At the PBE0-D3(BJ)/SMD//B3LYP-D4 level, the aqueous cleavage of the Hf-O bond of Hf(OH)3-OTi(OH)3 (a cluster model of doped or mixed HfO2) by HCl (3 further explicit waters, etchant at 1 mol/L, its parts already together, a path on which the metal first binds the new group) (remark: this method missed its lab check; includes the metal's uptake of water; the metal may hold too few waters; forms with a further bridge, which can be much lower, were left out) shows a Gibbs energy of the product complex relative to the separated reactants (25 °C) of -43.8 kJ/mol.
At the ωB97M-V/C-PCM//B3LYP-D4 level, Ge–Si scission in SiGe by F⁻(aq) with NH₄⁺(aq) (cluster model: GeH(OH)₂-SiH₃) (associative route in 1 M pre-associated etchant with 3 extra explicit solvent waters) (remark: this method missed its lab check) shows a Gibbs energy of the product complex relative to the separated reactants (25 °C) of 14.5 kJ/mol.
At the ωB97M-V/C-PCM//B3LYP-D4 level, Ge–Si bond cleavage in GeH(OH)₂-SiH₃ (a cluster model of SiGe) by NH₂O⁻ in aqueous solution (3 added explicit waters, c(etchant) = 1 mol/L, along the associative path) (remark: this method missed its lab check) shows a Gibbs energy of the product complex relative to the separated reactants (25 °C) of -27.5 kJ/mol.
At the DLPNO-CCSD(T)/CBS//B3LYP-D4 plus ωB97M-V/SMD solvation level, the aqueous cleavage of the Si-O bond of Si(OH)F2-OSiH3 (a cluster model of SiO2) by water (2 further explicit waters, in pure water, associative path) (remark: this method missed its lab check) shows a Gibbs energy of the product complex relative to the separated reactants (25 °C) of 23.3 kJ/mol.
According to PBE0-D3(BJ)/SMD//B3LYP-D4, the aqueous oxidation of the Si-H bond of Si(CH3)3-H (a cluster model of hydrogen-rich SiC or SiCO) by HO2⁻ (3 additional explicit water molecules, 1 M etchant, stepwise oxidation) (remark: this method missed its lab check) has a Gibbs energy of the product complex relative to the separated reactants (25 °C) of -421.8 kJ/mol.
At the PBE0-D3(BJ)/SMD//B3LYP-D4 level, the aqueous cleavage of the B-N bond of B(NH2)(OH)-NHB(NH2)2 (a cluster model of boron nitride) by water (helped by H3PO4) (3 further explicit waters, etchant at 1 mol/L, associative path) (remark: this method missed its lab check) shows a Gibbs energy of the product complex relative to the separated reactants (25 °C) of -58.8 kJ/mol.
At the PBE0-D3(BJ)/SMD//B3LYP-D4 level, the Si-Si cleavage reaction between F⁻(aq) and the Si(SiH₃)(OH)₂-SiH₃ cluster model of silicon (without additional explicit water molecules, etchant 1 mol L⁻¹, associative route) (remark: this method missed its lab check; with so few waters the separated reactants lie too high, so the etchant seems too reactive) shows a Gibbs energy of the product complex relative to the separated reactants (25 °C) of -123.3 kJ/mol.
At the r2SCAN-D4/SMD//B3LYP-D4 level, the aqueous cleavage of the Si-N bond of Si(CH2SiH3)(OH)2-NHSiH3 (a cluster model of SiCN) by OH⁻ with N(CH3)4⁺ (3 further explicit waters, etchant at 1 mol/L, its parts already together, associative path) (remark: this method missed its lab check) shows a Gibbs energy of the product complex relative to the separated reactants (25 °C) of -42.8 kJ/mol.
At the r2SCAN-D4/SMD//B3LYP-D4 level, the aqueous oxidation of the Si-H bond of SiF3-H by peracetic acid with HF (3 extra explicit H2O, preassociated etchant at 1 mol/L, multistep oxidation) (remark: this method missed its lab check) shows a Gibbs energy of the product complex relative to the separated reactants (25 °C) of -465.4 kJ/mol.
According to ωB97M-V/SMD//B3LYP-D4, the aqueous cleavage of the Zn-O bond of Zn(OH)(H2O)2-OGa(OH)2(H2O) (a cluster model of an oxide of In, Ga, Zn or Sn, such as IGZO or ITO) by acid hydrolysis with H3O⁺ (3 further explicit waters, etchant at 1 mol/L, hydrolysis) (remark: this method missed its lab check; includes the metal's uptake of water; the metal may hold too few waters; forms with a further bridge, which can be much lower, were left out) has a Gibbs energy of the product complex relative to the separated reactants (25 °C) of -46.2 kJ/mol.
According to ωB97M-V/C-PCM//B3LYP-D4, the aqueous cleavage of the Si-O bond of Si(CH3)(OH)2-OSiH3 (a cluster model of a low-k organosilicate) by water (helped by H3PO4) (3 further explicit waters, etchant at 1 mol/L, associative path) (remark: this method missed its lab check; a structure keeps a stray imaginary mode) has a Gibbs energy of the product complex relative to the separated reactants (25 °C) of 31.3 kJ/mol.
At the ωB97M-V/C-PCM//B3LYP-D4 level, the aqueous reaction of HF with the In-silicate model cluster [In(OH)₃-OSi(OH)₃]⁻ to break the In-O bond (3 extra explicit H2O, [etchant] = 1 M, incoming ligand coordinates to the metal first) (remark: this method missed its lab check; includes the metal's uptake of water; the metal may hold too few waters; forms with a further bridge, which can be much lower, were left out) shows a Gibbs energy of the product complex relative to the separated reactants (25 °C) of -39.4 kJ/mol.